At the r²SCAN level, RuZrN2 (C2/m) shows a computed Eg of 0.56 eV.

According to r²SCAN, NiAuPd3Al (P-6m2) (on the lattice of NiAuPd3In) has a near-Fermi-level density of states (DOS, window half-width ≈ 0.2 eV) of 0.458 states/eV per atom.

At the GGA-PBEsol level, Ag2AsPO6 (C2/m) shows an average volume per atom of 12.1 Å^3/atom.

According to DD-RSH-CAM, C8H8BrNO2 (P21) (at 4 GPa) has a computed Eg of 4.59 eV.

According to HSE, WGe2 (I4/mmm) (+2.4% biaxial strain in the (001) plane) has an average volume per atom of 15.5 Å^3/atom.

According to r²SCAN, WInO4 (P-3m1) (-3% biaxial strain in the (10-10) plane) has a computed Eg of 3.47 eV.

According to rev-vdW-DF2, CrF6 (R-3) (at 2 GPa) has an average volume per atom of 11.5 Å^3/atom.

At the r²SCAN level, Cs2NaScCl6 (P4/mmm) (P4/mmm order with 33% unlike pairs) shows an energy difference ΔE with respect to the Fm-3m ordered configuration of 97.38 meV per atom.